Simulation summary

| crystal | space group | system | theory | remark | result |
|---|---|---|---|---|---|
| In2BiS4(110) slab | Imma | outermost layer S, subsurface BiInS2 | r2SCAN+rVV10 | - | work function Φ 4.5 eV |
| ordered GaSb0.75As0.25(210) slab | P-43m | outermost layer a half layer of SbAs, subsurface Ga, from the bulk band edges | r2SCAN+rVV10 | - | E_vac − E_VBM 4.7 eV |
| 2H delafossite cuprous chromite(10-10) slab | - | outermost layer CuO2, subsurface 2 Cr | r2SCAN+U | - | outward shift δz of outer O atoms with respect to mid-slab -0.07 angstrom; outward shift δz of outer Cu atoms with respect to mid-slab -0.14 angstrom |
| Mg3Si6P8 | P4332 | Si vacancy | r2SCAN with HSE06 band edges | further charges may be stable | zero-phonon line for hole capture in charge state -2 1.81 eV; lattice reorganization energy λ (h⁺ capture, initial q = -2) 0.40 eV; emission peak energy for radiative hole capture in charge state -2 1.40 eV; emission FWHM at 300 K for hole capture in charge state -2 0.36 eV |
| Sb2O3 | Pccn | self-trapped hole | r2SCAN meta-GGA | - | polaron binding energy 0.12 eV; level position above the VBM 0.84 eV; lattice deformation energy 0.72 eV |
| δ-GeS2 | I41/acd | S vacancy, site 16d at 0 0.25 0.01 | r2SCAN+rVV10 with HSE06 band edges | further charges may be stable | zero-phonon line for hole capture in charge state -1 2.43 eV; lattice reorganization energy λ (h⁺ capture, initial q = -1) 0.47 eV; average phonon energy for hole capture in charge state -1 28 meV; lower-bound estimate of the Huang–Rhys parameter S for hole trapping in charge state -1 16.5; classical energy barrier for hole capture by multiphonon emission at charge -1 2.06 eV; emission peak energy for radiative hole capture in charge state -1 1.96 eV |
| BaGeSiS4 | P2_1/m | vacant S site (Vac_S), 4f site at (0.29, 0.5, 0.59) | r2SCAN+rVV10 with HSE06 band edges | further charges may be stable | N_unpaired (q = +2) 0.00; N_unpaired (q = 0) 0.00; N_unpaired (q = -1) 1; N_unpaired (q = -2) 0.00 |
| pyrochlore-type scandium disilicate | - | antisite Si on the Sc sublattice (Si_Sc) | r2SCAN with HSE06 band edges | - | N_unpaired (q = +1) 0.00; N_unpaired (q = 0) 1; N_unpaired (q = -1) 0.00 |
| CdSe0.114Te0.886 | F-43m | random solid solution | r2SCAN+rVV10 | - | mean nearest-neighbour Cd–Te distance 2.82 angstrom; mean nearest-neighbour Cd–Se distance 2.67 angstrom |
| strontium molybdate (SrMoO4) | P2_1/c | substitutional F impurity at the O site (F_O), 4e site (0.34, 0.6, 0.01) | HSE06 hybrid DFT | - | transition level ε(+1/0) measured from the VBM 4.02 eV; transition level ε(+1/0) measured down from the CBM 1.72 eV |
| lanthanum aluminate (LaAlO3) | - | H_i migration, rhombohedral, 1+ charge state | CCSD(T) embedded in RPA+ | this method missed its lab check | three-dimensional diffusion barrier 0.23 eV |
| Sc2Te1.875Se1.125 | Fddd | random solid solution | r2SCAN+rVV10 | - | mean nearest-neighbour Sc–Te distance 2.90 angstrom; mean nearest-neighbour Sc–Se distance 2.73 angstrom |
| Zn3Cu6As4S12(01-12) slab | R3 | outermost layer CuS, subsurface CuS and Zn | r2SCAN meta-GGA | - | work function Φ 5.2 eV |
| Ge4Te3Se | R3m | Ge and Te on each other's sites, charge: 0 | r2SCAN+rVV10 | - | energy cost of swapping two nearby atoms 1.23 eV |
| AgCd2AlS4 | I-42m | Li on Cd's site, in the growth that favours it most | r2SCAN with HSE06 band edges | further charges may be stable | defect formation energy at the valence band maximum (q = +1) 1.35 eV; defect formation energy at the valence band maximum (q = 0) 0.89 eV; defect formation energy at the valence band maximum (q = -1) 1.50 eV |
| GaAgTeSe | Cc | substitutional N impurity at the Te site (N_Te), at the allowed chemical potentials that minimize its formation energy | r2SCAN+rVV10 with HSE06 band edges | - | midgap formation energy 2.52 eV |
| RhCr3(110) slab | Pm-3n | outermost layer Cr, subsurface Cr and Cr | r2SCAN meta-GGA | - | work function Φ 3.9 eV |
| CuSc0.767In0.233O2 | R-3m | random solid solution | HSE06 hybrid DFT | - | theoretical VBM–CBM gap 3.2 eV |
| V2AlC | R3m | (10-11) surface, ending in V over C | r2SCAN meta-GGA | - | work function Φ 3.3 eV |
| zinc-blende Si0.5Ge0.5 | - | As–F complex (As_Si–F_i), compositionally ordered alloy | r2SCAN meta-GGA | As_Si–F_i(+2) can rearrange into a lower defect; F_i(+1) can rearrange into a lower defect; F_i can rearrange into a lower defect | binding energy (positive means attraction) for As_Si^{+1} + F_i^{+1} ⇌ (As_Si-F_i)^{+2} -0.30 eV |
| Ba2MnO3 | C2/c | (10-1) surface, ending in BaMn over BaO2, from the bulk band edges | HSE06 hybrid DFT | - | electron affinity χ -0.3 eV |
| Ni2La2O5 | C2/c | - | r2SCAN+U | - | formation enthalpy -2.6 eV atom⁻¹ |
| Ga3IrSc3Si2(10-11) slab | P-62m | outermost layer a half layer of Ga, subsurface Sc | r2SCAN meta-GGA | - | surface energy σ 1.6 J m-2 |
| AgSnO5P | C2/c | vacant Sn site (Vac_Sn), atomic chemical potentials pinned by the products of host decomposition | r2SCAN with HSE06 band edges | further charges may be stable | defect formation energy at the valence band maximum (q = -2) 5.70 eV; defect formation energy at the valence band maximum (q = -3) 8.00 eV; defect formation energy at the valence band maximum (q = -4) 11.53 eV |